DFT results

Crystal  System  Method  Remark  Result
a-InGaZnO (In:Ga:Zn = 2:1:3)  O atom (neighbours Zn at 2.01 Å (which has 4 O), Zn at 2.04 Å (5 O), In at 2.12 Å (5 O), In at 2.15 Å (5 O); 2.12 Å from the defect) at an O vacancy (charge +2; the missing O was bonded to 1 In, 1 Ga and 2 Zn; nearest metals Zn at 1.8 Å, In at 2.1 Å, Zn at 2.5 Å, Ga at 2.7 Å and Zn at 3.1 Å), broadened by 1 eV, energy scale aligned to the experimental peak of ZnO  r2SCAN with a full core hole  not checked against measurements; a learned potential made the glass; includes a lasting rearrangement of the glass  X-ray absorption cross-section σ at O K-edge peak 1 of 5 0.82 Mb; X-ray absorption cross-section σ at the 2nd of 5 O K-edge peaks 0.97 Mb; maximum cross-section of the 3rd of 5 peaks in the O K-edge absorption spectrum 0.51 Mb; O K-edge NEXAFS peak height (absolute cross section, 4th of 5 peaks) 0.62 Mb; O K-edge NEXAFS peak height (absolute cross section, 5th of 5 peaks) 0.49 Mb
amorphous oxide of In and Zn in the atomic ratio 2:1  O atom (neighbours Zn at 1.95 Å (which has 4 O), Zn at 1.99 Å (4 O), In at 2.14 Å (5 O), In at 2.52 Å (6 O); 3.9 Å from the defect) at an O vacancy (charge +2; the missing O was bonded to 4 In; nearest metals In at 2.3 Å, In at 2.4 Å, In at 2.5 Å, In at 2.8 Å and Zn at 3.4 Å), broadened by 1 eV, energy scale aligned to the experimental peak of ZnO  LAK with a full core hole on r2SCAN geometries  not checked against measurements; a learned potential made the glass  X-ray absorption cross-section σ at O K-edge peak 1 of 4 0.97 Mb; X-ray absorption cross-section σ at the 2nd of 4 O K-edge peaks 0.68 Mb; maximum cross-section of the 3rd of 4 peaks in the O K-edge absorption spectrum 0.68 Mb; O K-edge NEXAFS peak height (absolute cross section, 4th of 4 peaks) 0.42 Mb